Computed values

When orthorhombic Ta4Mn3Fe (space group #47) is calculated with r2SCAN, the unscreened plasma energy of free electrons is 4.12 eV, the least unscreened plasma energy over polarisations is 3.77 eV, the lowest plasmon is 22.26 eV, the sunlight absorbed by an opaque piece is 44 %, the daylight through a 10 nm film is 12 % and the width of hyperbolic range is 0.00 eV. When orthorhombic Y3Ir2Si2 (space group #63) is calculated with r2SCAN, the unscreened plasma energy of free electrons is 2.88 eV, the least unscreened plasma energy over polarisations is 1.73 eV, the lowest plasmon is 15.82 eV, the sunlight absorbed by an opaque piece is 49 %, the daylight through a 10 nm film is 30 % and the width of hyperbolic range is 0.00 eV. When orthorhombic Zr2Cu3Ga4 (space group #64) is calculated with r2SCAN, the unscreened plasma energy of free electrons is 3.65 eV, the least unscreened plasma energy over polarisations is 3.01 eV, the lowest plasmon is 15.78 eV, the plasmonic quality −ε1/ε2 at 633 nm is 0.10, the sunlight absorbed by an opaque piece is 42 % and the daylight through a 10 nm film is 28 %. When tetragonal MgNi5Ga2 (space group #139) is calculated with r2SCAN, the unscreened plasma energy of free electrons is 5.00 eV, the least unscreened plasma energy over polarisations is 4.11 eV, the lowest plasmon is 16.11 eV, the plasmonic quality −ε1/ε2 at 633 nm is 0.35, the sunlight absorbed by an opaque piece is 39 % and the daylight through a 10 nm film is 32 %. When tetragonal AgAuGa4 (space group #123) is calculated with r2SCAN, the unscreened plasma energy of free electrons is 7.85 eV, the least unscreened plasma energy over polarisations is 7.69 eV, the lowest plasmon is 14.16 eV, the plasmonic quality −ε1/ε2 at 633 nm is 0.05, the sunlight absorbed by an opaque piece is 23 % and the daylight through a 10 nm film is 10 %. We ran r2SCAN on orthorhombic VMoB3 (space group #63) and found that its unscreened plasma energy of free electrons is 5.17 eV, its least unscreened plasma energy over polarisations is 4.19 eV, its plasmonic quality −ε1/ε2 at 633 nm is 0.35, its sunlight absorbed by an opaque piece is 36 %, its daylight through a 10 nm film is 26 % and its width of hyperbolic range is 0.00 eV. When YRuGa4 (space group P21/m) is calculated with r2SCAN, the unscreened plasma energy of free electrons is 3.56 eV, the least unscreened plasma energy over polarisations is 2.97 eV, the lowest plasmon is 14.92 eV, the plasmonic quality −ε1/ε2 at 633 nm is 0.00, the sunlight absorbed by an opaque piece is 39 % and the daylight through a 10 nm film is 19 %. We ran r2SCAN on CmCu2P2 (space group P-3m1) and found that its unscreened plasma energy of free electrons is 4.61 eV, its lowest plasmon is 17.78 eV, its sunlight absorbed by an opaque piece is 54 %, its daylight through a 10 nm film is 37 %, its width of hyperbolic range is 0.00 eV and its mean interband ε2 from 800 to 2500 nm is 7.4. When Ti2NbAu (space group P4/mmm) is calculated with r2SCAN, the unscreened plasma energy of free electrons is 4.55 eV, the least unscreened plasma energy over polarisations is 3.89 eV, the lowest plasmon is 14.74 eV, the plasmonic quality −ε1/ε2 at 633 nm is 0.57, the sunlight absorbed by an opaque piece is 34 % and the daylight through a 10 nm film is 21 %. We ran r2SCAN+rVV10 on monoclinic La4IrPS2 (space group #10) and found that its unscreened plasma energy of free electrons is 2.38 eV, its least unscreened plasma energy over polarisations is 1.95 eV, its lowest plasmon is 11.96 eV, its sunlight absorbed by an opaque piece is 66 %, its daylight through a 10 nm film is 50 % and its width of hyperbolic range is 0.01 eV. We ran r2SCAN on tetragonal Y3InO (space group #139) and found that its unscreened plasma energy of free electrons is 2.23 eV, its least unscreened plasma energy over polarisations is 1.79 eV, its lowest plasmon is 8.63 eV, its plasmonic quality −ε1/ε2 at 633 nm is 0.28, its sunlight absorbed by an opaque piece is 48 % and its daylight through a 10 nm film is 38 %. We ran r2SCAN on monoclinic Pd8InGa2 (space group #12) and found that its unscreened plasma energy of free electrons is 5.17 eV, its least unscreened plasma energy over polarisations is 4.92 eV, its plasmonic quality −ε1/ε2 at 633 nm is 0.44, its sunlight absorbed by an opaque piece is 35 %, its daylight through a 10 nm film is 28 % and its width of hyperbolic range is 0.00 eV. When Ni2Cu5Zn5 (space group C2/m) is calculated with r2SCAN, the unscreened plasma energy of free electrons is 6.75 eV, the least unscreened plasma energy over polarisations is 6.40 eV, the lowest plasmon is 12.17 eV, the plasmonic quality −ε1/ε2 at 633 nm is 0.78, the sunlight absorbed by an opaque piece is 26 % and the daylight through a 10 nm film is 28 %. When Zr3Mo (space group Imm2) is calculated with r2SCAN, the unscreened plasma energy of free electrons is 4.45 eV, the least unscreened plasma energy over polarisations is 3.49 eV, the lowest plasmon is 10.19 eV, the sunlight absorbed by an opaque piece is 38 %, the daylight through a 10 nm film is 21 % and the width of hyperbolic range is 0.00 eV. When hexagonal Ti4C2SeS (space group #187) is calculated with r2SCAN, the unscreened plasma energy of free electrons is 2.55 eV, the least unscreened plasma energy over polarisations is 2.26 eV, the lowest plasmon is 9.21 eV, the sunlight absorbed by an opaque piece is 48 %, the daylight through a 10 nm film is 36 % and the width of hyperbolic range is 0.00 eV. When cubic Pd4InSb12 (space group #204) is calculated with r2SCAN+rVV10, the unscreened plasma energy of free electrons is 3.80 eV, the lowest plasmon is 15.21 eV, the plasmonic quality −ε1/ε2 at 633 nm is 0.09, the sunlight absorbed by an opaque piece is 37 %, the daylight through a 10 nm film is 19 % and the mean interband ε2 from 800 to 2500 nm is 44. When orthorhombic Ta3Ni2Pt3 (space group #71) is calculated with r2SCAN, the unscreened plasma energy of free electrons is 4.41 eV, the least unscreened plasma energy over polarisations is 3.34 eV, the lowest plasmon is 14.78 eV, the sunlight absorbed by an opaque piece is 40 %, the daylight through a 10 nm film is 16 % and the width of hyperbolic range is 0.00 eV. When TiCo3H (space group Pm-3m) is calculated with r2SCAN, the unscreened plasma energy of free electrons is 3.60 eV, the lowest plasmon is 14.05 eV, the sunlight absorbed by an opaque piece is 39 %, the daylight through a 10 nm film is 7 % and the mean interband ε2 from 800 to 2500 nm is 15. When rhombohedral NiAu3Bi8 (space group #148) is calculated with r2SCAN+rVV10, the unscreened plasma energy of free electrons is 4.84 eV, the least unscreened plasma energy over polarisations is 4.77 eV, the lowest plasmon is 14.30 eV, the plasmonic quality −ε1/ε2 at 633 nm is 0.43, the sunlight absorbed by an opaque piece is 30 % and the daylight through a 10 nm film is 14 %. When tetragonal ScHf2AuN (space group #123) is calculated with r2SCAN, the unscreened plasma energy of free electrons is 3.33 eV, the least unscreened plasma energy over polarisations is 2.57 eV, the lowest plasmon is 10.02 eV, the sunlight absorbed by an opaque piece is 51 %, the daylight through a 10 nm film is 20 % and the width of hyperbolic range is 0.00 eV. We ran r2SCAN on Nb4CS5 (space group C2/m) and found that its unscreened plasma energy of free electrons is 2.69 eV, its least unscreened plasma energy over polarisations is 0.70 eV, its lowest plasmon is 21.62 eV, its sunlight absorbed by an opaque piece is 54 %, its daylight through a 10 nm film is 25 % and its width of hyperbolic range is 0.43 eV. We ran r2SCAN on tetragonal Y4IrAg3 (space group #123) and found that its unscreened plasma energy of free electrons is 5.02 eV, its least unscreened plasma energy over polarisations is 4.82 eV, its lowest plasmon is 11.71 eV, its plasmonic quality −ε1/ε2 at 633 nm is 0.45, its sunlight absorbed by an opaque piece is 39 % and its daylight through a 10 nm film is 50 %. We ran r2SCAN on tetragonal CrCuAl2 (space group #123) and found that its unscreened plasma energy of free electrons is 3.69 eV, its least unscreened plasma energy over polarisations is 3.62 eV, its lowest plasmon is 17.54 eV, its sunlight absorbed by an opaque piece is 46 %, its daylight through a 10 nm film is 24 % and its width of hyperbolic range is 0.00 eV. When tetragonal LaSbTe (space group #139) is calculated with r2SCAN+rVV10, the unscreened plasma energy of free electrons is 4.57 eV, the least unscreened plasma energy over polarisations is 1.46 eV, the lowest plasmon is 14.83 eV, the sunlight absorbed by an opaque piece is 53 %, the daylight through a 10 nm film is 57 % and the width of hyperbolic range is 1.07 eV.